Formula & Space group & Case & Functional & Remark & Result \\
\hline
Au5Ag6Ga & - & (001) film, about 12 Å thick ({110} on the underlying tetragonal axes), with Cd for the outermost Ag & DFT-PBEsol & - & density of states within about 0.2 eV of the Fermi energy 0.307 states/eV per atom \\
hexagonal GaHf$_3$Sb$_2$Zr$_3$ & P-62m, No. 189 & - & DFT-PBEsol & - & density of states within about 0.2 eV of the Fermi energy 0.344 states/eV per atom; Voigt–Reuss–Hill shear modulus 66.59 GPa; E$_{Hill}$ 170.0 GPa; elastic modulus C$_{11}$ 223.1 GPa; elastic modulus C$_{12}$ 88.83 GPa; elastic modulus C$_{13}$ 89.66 GPa \\
orthorhombic FeGe$_4$La$_2$(110) surface & Amm2, No. 38 & thickness t = 7.6 Å & DFT-HSE06 & - & density of states within about 0.2 eV of the Fermi energy 0.250 states/eV per atom; spin polarisation near the Fermi level -10.06 %; maximum local spin moment 2.809 μ_B \\
Zr5RuCo4 & P4/mmm & (110) surface, 6.7 Å film & DFT-r2SCAN & - & density of states within about 0.2 eV of the Fermi energy 0.698 states/eV per atom; spin polarisation near the Fermi level -15.34 %; maximum local spin moment 1.500 μ_B \\
cubic Cu$_2$LiSi(110) surface & Fm-3m, No. 225 & thickness t = 6.0 Å & DFT-HSE06 & - & density of states within about 0.2 eV of the Fermi energy 0.329 states/eV per atom \\
Au3Ag2In2 & P-1 & - & DFT-PBEsol & doubtful: it relaxed to a cell whose proportions differ from the given one's by over 8% & density of states within about 0.2 eV of the Fermi energy 0.317 states/eV per atom; Voigt–Reuss–Hill shear modulus 18.01 GPa; E$_{Hill}$ 51.38 GPa; polycrystalline Poisson's ratio ν (Hill average) 0.426; aggregate compressional wave velocity V$_P$ 3.207 km s⁻¹; aggregate shear-wave velocity V$_S$ 1.151 km s⁻¹ \\
hexagonal CoMoRu$_4$(11-20) surface & P-6m2, No. 187 & thickness t = 5.4 Å & DFT-r2SCAN & - & density of states within about 0.2 eV of the Fermi energy 1.123 states/eV per atom; spin polarisation near the Fermi level 5.23 %; maximum local spin moment 2.163 μ_B \\
hexagonal CuPd$_3$(0001) surface & P6$_3$/mmc, No. 194 & thickness t = 4.4 Å & BEEF-vdW & doubtful & density of states within about 0.2 eV of the Fermi energy 1.438 states/eV per atom \\
cubic FeGeMn$_2$(110) surface & F-43m, No. 216 & thickness t = 8.0 Å & DFT-PBEsol & doubtful & density of states within about 0.2 eV of the Fermi energy 1.026 states/eV per atom; spin polarisation near the Fermi level 8.38 %; maximum local spin moment 2.735 μ_B \\
fcc rhodium metal(001) surface & - & thickness t = 5.7 Å & optB88-vdW & - & density of states within about 0.2 eV of the Fermi energy 1.534 states/eV per atom \\
tetragonal In$_6$Ir$_4$Sr(001) surface & I-42m, No. 121 & thickness t = 15.0 Å & optB88-vdW & - & density of states within about 0.2 eV of the Fermi energy 0.672 states/eV per atom \\
NiRuSi & - & thin (001)-oriented layer, thickness t ≈ 10 Å (ordered-cell indices), Ir substitution at the outermost Ni sites & DFT-PBEsol & - & density of states within about 0.2 eV of the Fermi energy 0.913 states/eV per atom \\
hexagonal PtSnU(10-10) surface & P-62m, No. 189 & thickness t = 12.6 Å & DFT-PBEsol & - & density of states within about 0.2 eV of the Fermi energy 2.321 states/eV per atom; spin polarisation near the Fermi level 70.35 %; maximum local spin moment 2.375 μ_B \\
tetragonal Hf$_4$N$_4$V(110) surface & I4/m, No. 87 & thickness t = 19.5 Å & DFT-r2SCAN & - & density of states within about 0.2 eV of the Fermi energy 0.401 states/eV per atom \\
tetragonal Ga$_2$V$_3$(100) surface & P4/mbm, No. 127 & thickness t = 13.0 Å & DFT-PBEsol & - & density of states within about 0.2 eV of the Fermi energy 0.852 states/eV per atom \\
tetragonal Cu$_2$LaSbSn & P4/nmm, No. 129 & - & DFT (LDA) & - & density of states within about 0.2 eV of the Fermi energy 0.153 states/eV per atom \\
AgCuLa$_2$ & - & thin (110)-oriented layer, roughly 8 Å in thickness, outermost Ag sites occupied by Li & DFT-r2SCAN & - & density of states within about 0.2 eV of the Fermi energy 0.989 states/eV per atom \\
trigonal GaIY & P-3m1, No. 164 & 2D sheet, 1 ML & r2SCAN+D3(BJ) & - & density of states within about 0.2 eV of the Fermi energy 0.199 states/eV per atom \\
orthorhombic CoNbTe$_2$ & Cmce, No. 64 & 2D sheet, 2 monolayers & DFT-r2SCAN & - & density of states within about 0.2 eV of the Fermi energy 0.717 states/eV per atom \\
Cu$_3$Ga$_2$Pd$_4$ & - & thin (10-10)-oriented layer, thickness t ≈ 7 Å (ordered-cell indices), Ag substitution at the outermost Cu sites & HISS & - & density of states within about 0.2 eV of the Fermi energy 0.294 states/eV per atom \\
tetragonal AgPtY$_2$(110) surface & P4/mmm, No. 123 & thickness t = 9.9 Å & HSEsol & doubtful & density of states within about 0.2 eV of the Fermi energy 0.601 states/eV per atom \\
monoclinic CGe$_2$Si$_2$ & Cm, No. 8 & - & DFT-PBEsol & - & density of states within about 0.2 eV of the Fermi energy 0.062 states/eV per atom \\
ScTeSe4 & C2/m & sheet, 3 layers & HSE12s+SOC & doubtful: the cells may differ in a second way, such as a distortion that only some of them made, so their differences needn't come from the stated change & density of states within about 0.2 eV of the Fermi energy 0.233 states/eV per atom \\
trigonal Mo$_5$Ta(11-20) surface & P-3m1, No. 164 & thickness t = 4.5 Å & DFT-r2SCAN & - & density of states within about 0.2 eV of the Fermi energy 1.139 states/eV per atom \\
tetragonal BaGe$_2$MgPt & I-4m2, No. 119 & - & SG4 & - & density of states within about 0.2 eV of the Fermi energy 0.426 states/eV per atom \\
tetragonal AlGa$_2$Ta(100) surface & I4/mmm, No. 139 & thickness t = 3.8 Å & DFT-r2SCAN & doubtful & density of states within about 0.2 eV of the Fermi energy 0.899 states/eV per atom \\
tetragonal AgHfZr(110) surface & P4/mmm, No. 123 & thickness t = 6.8 Å & DFT-HSE06 & - & density of states within about 0.2 eV of the Fermi energy 1.074 states/eV per atom \\
tetragonal Co$_3$Ir$_4$Ru(110) surface & P4/mmm, No. 123 & thickness t = 9.3 Å & r2SCAN+rVV10 & doubtful & density of states within about 0.2 eV of the Fermi energy 0.970 states/eV per atom; spin polarisation near the Fermi level -23.74 %; maximum local spin moment 2.204 μ_B \\
rhombohedral BiMg$_2$N(11-20) surface & R-3m, No. 166 & thickness t = 8.2 Å & DFT-PBEsol & - & density of states within about 0.2 eV of the Fermi energy 0.430 states/eV per atom \\
orthorhombic HfTa$_5$W$_6$(001) surface & Immm, No. 71 & thickness t = 6.8 Å & DFT-HSE06 & - & density of states within about 0.2 eV of the Fermi energy 0.818 states/eV per atom \\
orthorhombic CoAsS (cobalt arsenic sulfide) & Pmn2$_1$, No. 31 & (010) surface, thickness t = 9.1 Å & vdW-DF2 & - & density of states within about 0.2 eV of the Fermi energy 0.326 states/eV per atom \\
TaSnPtS6 & Cm & - & r2SCAN+rVV10 & - & density of states within about 0.2 eV of the Fermi energy 0.404 states/eV per atom \\